MgTiCo2 in P4/mmm / r2SCAN / permittivity at 633 nm (ε1) 2.9 / permittivity at 633 nm (ε2) 25
La2Ir4BiSb3 in P-4m2 / r2SCAN / nearest neighbours (Ir–Sb) 2.57 Å / nearest neighbours (Ir–Bi) 2.68 Å / nearest neighbours (La–Ir) 3.44 Å
Y3Zn4Ga4 in Immm / r2SCAN / volume 18.8 Å³ per atom
LiY3S4 in Pm-3m / r2SCAN / unscreened plasma energy of free electrons 4.99 eV / lowest plasmon 2.27 eV / interband onset 1.40 eV / width of clear window above plasmon 1.91 eV / plasmonic quality −ε1/ε2 at 633 nm 1.1 / sunlight absorbed by an opaque piece 48 %